DFT results

A (112̄0)-oriented surface of Zr₂TiVC₄ (R3m, rhombohedral) (7.9 Å thick film) was studied in r2SCAN meta-GGA, where its electronic DOS in a window of about ±0.2 eV centered on the Fermi energy equals 0.308 states/eV per atom.
Within r2SCAN meta-GGA, a (001) film of Au2Cu (about 11 Å thick, with Ag for the outermost Au) (remark: doubtful) is found to have an electronic DOS in a window of about ±0.2 eV centered on the Fermi energy of 0.261 states/eV per atom.
A (010)-oriented surface of Co₅Pt₆Cu (Cmmm, orthorhombic) (5.7 Å thick film) was studied in r2SCAN meta-GGA, where its electronic DOS in a window of about ±0.2 eV centered on the Fermi energy equals 0.742 states/eV per atom, its near-EF spin polarization equals -58.39 % and its highest spin magnetic moment among all atomic sites equals 2.283 Bohr magnetons.
Within SG4, a (010)-oriented surface of Cs₄PtO₄ (C2/m, monoclinic) (9.9 Å thick film) is found to have an electronic DOS in a window of about ±0.2 eV centered on the Fermi energy of 1.301 states/eV per atom.